Calculated properties

r2SCAN run on orthorhombic Hf4PtN2 (Cmcm) finished: free-carrier plasma frequency = 3.61 eV, √⟨v_F²⟩ = 4.22 ×10⁵ m/s, ρ_0 × λ = 16.8 ×10⁻¹⁶ Ω m², lowest plasma frequency ω_p = 2.37 eV, maximum plasma frequency = 4.63 eV, ρ_0λ along the best axis = 10.5 ×10⁻¹⁶ Ω m²
r2SCAN run on tetragonal Mg2Pt9Ag (P4/mmm) finished: calculated bandgap energy = 0.00 eV
r2SCAN run on tetragonal La2MgCu3Zn4 (P-4m2) finished: orbital-resolved DOS at E_F for La 5d (eV⁻¹ per La atom) = 1.34, orbital-resolved DOS at E_F for La 4f (eV⁻¹ per La atom) = 0.14, orbital-resolved DOS at E_F for Cu 3d (eV⁻¹ per Cu atom) = 0.093, orbital-resolved DOS at E_F for Zn 3d (eV⁻¹ per Zn atom) = 0.010
r2SCAN run on Sc3Mg12Ag (P4/mmm) (remark: metallic, and in good metals electrons carry most of the heat) finished: ratio of bulk modulus to shear modulus = 1.97, longitudinal elastic wave velocity (v_l) = 5.57 km s⁻¹, transverse sound velocity = 3.07 km s⁻¹, v_m = 3.42 km s⁻¹, θ_Debye = 362 K, minimum phonon thermal conductivity = 0.83 W/m·K
r2SCAN run on hexagonal Ca6GaN5 (P63/mcm) finished: in-plane (ab) electron effective mass = 0.44 m_0, m_e* along c = 0.34 m_0
r2SCAN run on La3Pd4Ga4 (Immm) (remark: elastically unstable) finished: density = 8.24 g/cm^3
r2SCAN+rVV10 shifted to the HSE06 gap run on monoclinic PdAs2F8 (C2/m) finished: direct absorption onset at α = 1 μm⁻¹ = 3.53 eV, calculated energy difference ΔE (absorption onset minus band gap) = 0.75 eV, direct absorption onset at α = 10 μm⁻¹ = 4.72 eV, α_dir(589 nm) = 0.00 per μm, ideal solar conversion efficiency of a 0.5 micron thick PV cell without phonon-assisted absorption = 1.7 %
HSE06 run on Ni3Rh4Ir2 (C2/m) finished: calculated bandgap energy = 0.00 eV